Calculated properties

## ZrSiC2 [P3m1, trigonal], -1% biaxial strain in the (0001) plane
HSE results
calculated band gap: 1.24 eV

## W2MoReSe8 [P3m1, trigonal]
DFT-LDA results
calculated band gap: 0.00 eV